Crystal, Symmetry, System, Theory, Result, measured
Ba3CaSe4, "Cmmm, No. 65", -, PET-OMAD-S (machine-learned potential), lowest zone-center optical phonon frequency (negative if imaginary) 52.55 cm-1; direction-averaged lattice contribution to the thermal conductivity at 300 K 2.829 W/m-K; Tr(κL)/3 at 300 K with zero isotopic mass variance 2.852 W/m-K, -
Ge3Pb4Sn3, "R3m, No. 160", -, DFT (r2SCAN), formation energy from the elements 0.17 eV/atom, -
CaMg4Ge3, P4/mmm, -, SCAN, calculated energy gap 0.00 eV, -
zinc-blende GaN, "F-43m, No. 216", at 3 GPa, DSH, calculated smallest direct gap 3.497 eV, "GaN (zincblende, F-43m) at ambient pressure: band gap 3.3 eV (0 K, direct)"
K2Na2Te4Ti, "C222, No. 21", +1% biaxial strain parallel to (100), hybrid DFT (HSE06), cell length a 7.000 Å; unit-cell parameter b 14.87 Å; lattice parameter c 7.368 Å; density ρ 2.955 g/cc; average nearest-neighbor distance ⟨dNN⟩ 2.938 Å; minimum distance from Na to its nearest neighbors 3.029 Å, -
OSSb, "I4/mmm, No. 139", [110] axis strained uniaxially by -1%, HISS, volume 17.0 A^3/atom, -
CTe2, "Ibam, No. 72", -, optB88-vdW, lowest zone-center optical phonon frequency (negative if imaginary) 38.21 cm-1, -
CdLaScZn, "F-43m, No. 216", -, hybrid DFT (HSE06), formation energy from the elements -0.30 eV/atom, -